We ran DFT-r2SCAN on Zn<sub>2</sub>GeO<sub>4</sub> (I-42d) and found that its theoretical density is 5.27 g cm⁻³, its energy above the convex hull of competing phases is 17 meV per atom and its cohesion energy is 4.33 eV/atom. When Zn2GeO4 (R-3) is measured, the density is 4.823 g/cm³.

We ran DFT-PBEsol on MgCuAl2 (Cmcm) and found that its theoretical density is 3.64 g cm⁻³ and its DOS at E<sub>F</sub> is 0.27 per eV per atom.

When CdGa<sub>2</sub>Te<sub>4</sub> (I-42m) is calculated with r2SCAN+rVV10, the theoretical density is 5.70 g cm⁻³ and the cohesion energy is 2.91 eV/atom. Experiment gives CdGa2Te4 (defect chalcopyrite, I-4) a density of 5.77 g/cm³.

When CrSeI (Pmma) is calculated with DFT-r2SCAN, the theoretical density is 5.40 g cm⁻³, the energy above the convex hull of competing phases is 115 meV per atom, the cohesion energy is 3.07 eV/atom and the DOS at E<sub>F</sub> is 0.04 per eV per atom.

We ran r2SCAN+rVV10 on (H3O)H2OF (P21/m) and found that its theoretical density is 1.55 g cm⁻³ and its cohesion energy is 3.51 eV/atom.

When Li<sub>3</sub>(NH<sub>2</sub>)<sub>2</sub>Br (Immm) is calculated with DFT-r2SCAN, the theoretical density is 1.91 g cm⁻³, the energy above the convex hull of competing phases is 41 meV per atom and the cohesion energy is 3.26 eV/atom.

When SrBrO2(ClO2) (Cm) is calculated with DFT-r2SCAN, the theoretical density is 3.73 g cm⁻³, the energy above the convex hull of competing phases is 316 meV per atom and the cohesion energy is 3.09 eV/atom.

When YPaH<sub>6</sub> (Pm-3) is calculated with DFT-r2SCAN, the theoretical density is 7.55 g cm⁻³, the energy above the convex hull of competing phases is 62 meV per atom, the cohesion energy is 3.57 eV/atom and the DOS at E<sub>F</sub> is 0.46 per eV per atom.

We ran DFT-PBEsol on I₅IrY₄ (C2/m) and found that its theoretical density is 5.99 g cm⁻³ and its DOS at E<sub>F</sub> is 0.46 per eV per atom.

We ran r2SCAN+rVV10 on Ni<sub>3</sub>In<sub>2</sub>Se<sub>2</sub> shandite and found that its theoretical density is 7.94 g cm⁻³, its energy above the convex hull of competing phases is 0 meV per atom, its cohesion energy is 4.01 eV/atom and its DOS at E<sub>F</sub> is 0.53 per eV per atom.

When GaRhO<sub>3</sub> (C2/m) is calculated with DFT-r2SCAN, the theoretical density is 6.66 g cm⁻³, the energy above the convex hull of competing phases is 30 meV per atom and the cohesion energy is 4.82 eV/atom.

We ran DFT-r2SCAN on Ca<sub>2</sub>ScP<sub>2</sub>F (P-3m1) and found that its theoretical density is 2.85 g cm⁻³, its energy above the convex hull of competing phases is 153 meV per atom and its cohesion energy is 4.67 eV/atom.